Relaxed structures from a DFT study of the reaction (CH3)2NNH2* → N(CH3)2* + NH2* on Mo(110) precovered with 5.3 I per nm²

They can include metastable forms and reference structures, such as a clean host or a free molecule. Learned potentials proposed many of the starting structures, and made any amorphous part.

A slab (I6Mo64), relaxed in rev-vdW-DF2 with the first 32 atoms held:
70
Lattice="10.9074 0 0 -3.6358 10.2836 0 0 0 25" pbc="T T F"
Mo 0 0 6
Mo 2.727 0 6
Mo 5.454 0 6
Mo 8.181 0 6
Mo -0.909 2.571 6
Mo 1.818 2.571 6
Mo 4.545 2.571 6
Mo 7.272 2.571 6
Mo -1.818 5.142 6
Mo 0.909 5.142 6
Mo 3.636 5.142 6
Mo 6.363 5.142 6
Mo -2.727 7.713 6
Mo 0 7.713 6
Mo 2.727 7.713 6
Mo 5.454 7.713 6
Mo 0.909 1.285 8.226
Mo 3.636 1.285 8.226
Mo 6.363 1.285 8.226
Mo 9.089 1.285 8.226
Mo 0 3.856 8.226
Mo 2.727 3.856 8.226
Mo 5.454 3.856 8.226
Mo 8.181 3.856 8.226
Mo -0.909 6.427 8.226
Mo 1.818 6.427 8.226
Mo 4.545 6.427 8.226
Mo 7.272 6.427 8.226
Mo -1.818 8.998 8.226
Mo 0.909 8.998 8.226
Mo 3.636 8.998 8.226
Mo 6.363 8.998 8.226
Mo 8.187 0.015 10.442
Mo 4.542 2.585 10.438
Mo 0.911 5.127 10.438
Mo 5.455 7.726 10.44
Mo 8.174 7.698 10.443
Mo 7.271 10.27 10.44
Mo 1.814 2.566 10.485
Mo 7.272 2.569 10.458
Mo 9.995 2.566 10.478
Mo -1.818 5.144 10.457
Mo 3.64 5.147 10.486
Mo 6.365 5.147 10.48
Mo 0.012 7.723 10.46
Mo 2.726 7.716 10.468
Mo -0.907 10.28 10.469
Mo 1.806 10.273 10.461
Mo 9.17 1.217 12.603
Mo 3.686 1.262 12.589
Mo 6.336 1.326 12.614
Mo 5.471 3.813 12.594
Mo -0.02 3.897 12.597
Mo -0.883 6.386 12.614
Mo 1.766 6.445 12.586
Mo 7.189 6.495 12.603
Mo -1.85 9.024 12.56
Mo 3.67 8.972 12.557
Mo 6.363 8.997 12.611
Mo 0.89 1.313 12.701
Mo 2.726 3.853 12.711
Mo 8.182 3.855 12.718
Mo 4.56 6.399 12.709
Mo 0.91 8.996 12.739
I 7.825 1.912 14.947
I 8.535 5.803 14.947
I 2.502 7.915 14.917
I -0.672 10.068 14.922
I 0.941 3.049 15.03
I 4.516 4.652 15.033
